compound & system & method & remark & result \\
\hline
non-crystalline Si3N4 with areal densities of 4.3 F and 4.3 NH per square nanometre & reaction Mo(PhEt)2 → Mo(PhEt)* + PhEt (Mo(PhEt)2 = bis(ethylbenzene)molybdenum), 1.16 nm² surface unit cell & HSE06-D3(BJ)//r2SCAN+rVV10 & r2SCAN+rVV10 missed its lab check on barriers; a lower path may exist; crowded by its periodic images; from a constrained structure, not a true saddle; its edge-sharing tetrahedra may be unusually reactive; one patch of a glass that a learned potential made; the slab has a lower form & activation energy Ea referenced to the adsorbed state 2.04 eV \\
bare Ru(0001) & reaction Cu(hfac)2 → C10HCuF12O4* + H* (by C-H scission; Cu(hfac)2 = bis(hexafluoroacetylacetonato)copper) at a full inhibitor layer of (dimethylamino)trimethylsilane (bound by SiMe3(NMe2) → SiC5H14N* + ½ H2; 1.9 per nm²), 1.57 nm² cell & r2SCAN+rVV10 & not checked against measurements; an unconfirmed saddle; the adsorbed precursor is ionized, so this holds only at about one per cell; the inhibitors move aside, over an unknown barrier & activation energy Ea referenced to the adsorbed state 0.81 eV \\
a-MoO3 surface (4.1 OH nm⁻²) representing the native oxide of molybdenum & reaction Mo(PhEt)2 → Mo(PhEt)* + PhEt (Mo(PhEt)2 = bis(ethylbenzene)molybdenum), 1.46 nm² surface unit cell & r2SCAN+rVV10 & this method missed its lab check on barriers; a lower path may exist; from a constrained structure, not a true saddle; one patch of a glass that a learned potential made & activation energy Ea referenced to the adsorbed state 1.05 eV; transition-state energy relative to the separated reactants -1.66 eV \\
pristine Cu(100) & reaction [C4H9S]* + Ru(EtCp)2 → EtCp* + [C4H9S]Ru(EtCp) (Ru(EtCp)2 = bis(ethylcyclopentadienyl)ruthenium) at a full inhibitor layer of butanethiol (bound by BuSH → C4H9S* + ½ H2; 5.9 per nm²), less one molecule per cell,, 1.01 nm² surface unit cell & r2SCAN+rVV10 & not checked against measurements; a higher saddle may lie on the way; an inhibitor lifts off the surface, over an unknown barrier; crowded by its periodic images; from a constrained structure, not a true saddle; includes a rearrangement of the surface; the reference layer relaxed to a lower form; the top may be a constrained point on the way into the layer & activation energy Ea referenced to the adsorbed state 3.51 eV \\
pristine W(110) & reaction [C2H3O2]* + Hf(MeCp)2Me2 → Me* + [C2H3O2]Hf(MeCp)2Me* (Hf(MeCp)2Me2 = dimethylbis(methylcyclopentadienyl)hafnium) at a full inhibitor layer of acetic acid (bound by AcOH → C2H3O2* + ½ H2; 7.4 per nm²), 1.48 nm² surface unit cell & optB88-vdW//r2SCAN+rVV10 & not checked against measurements; from a constrained structure, not a true saddle; its electronic state is in doubt & activation energy Ea referenced to the adsorbed state 7.16 eV \\
pristine Co(0001) & reaction Ru(acac)3 → C15H20O6Ru* + H* (by C-H scission; Ru(acac)3 = tris(acetylacetonato)ruthenium), 1.47 nm² surface unit cell & optB88-vdW//r2SCAN+rVV10 & r2SCAN+rVV10 missed its lab check on barriers; a higher saddle may lie on the way; crowded by its periodic images; the adsorbed molecule has a nearly broken bond & activation energy Ea referenced to the adsorbed state 1.07 eV \\
bare Mo(110) & reaction Hf(MeCp)2Me2 → Hf(MeCp)2Me* + Me* (Hf(MeCp)2Me2 = dimethylbis(methylcyclopentadienyl)hafnium), 1.12 nm² cell & RPBE//r2SCAN+rVV10 & r2SCAN+rVV10 missed its lab check on barriers; from a constrained structure, not a true saddle; the adsorbed molecule has a nearly broken bond & activation energy Ea referenced to the adsorbed state -0.16 eV \\
clean (110)-oriented NiAl surface & reaction Hf(MeCp)2Me(OMe) → Hf(MeCp)2Me* + OMe* (Hf(MeCp)2Me(OMe) = methoxo(methyl)bis(methylcyclopentadienyl)hafnium), 0.92 nm² surface unit cell & RPBE//r2SCAN+rVV10 & r2SCAN+rVV10 missed its lab check on barriers; a lower path may exist; crowded by its periodic images & activation energy Ea referenced to the adsorbed state 1.68 eV; transition-state energy relative to the separated reactants 2.27 eV \\